DFT results

amorphous SiO2 slab bearing 4.1 OH per square nanometer of surface, band of the Si-O stretch of OH bonded to Si (the 3rd highest in wavenumber of 3 such; one mode per cell) at the reacting site before the step O-H* + O-SiMe2(NMe2)* → (O)2SiMe2* + HNMe2 (earlier: SiMe2(NMe2)2 binds at O-H and loses NMe2 as HNMe2), 1.5 nm² cell; DFT (PBEsol) (remark: not checked against measurements; one small patch, and a learned potential made the glass); IR intensity per cell with the field normal to the surface 5.5 km/mol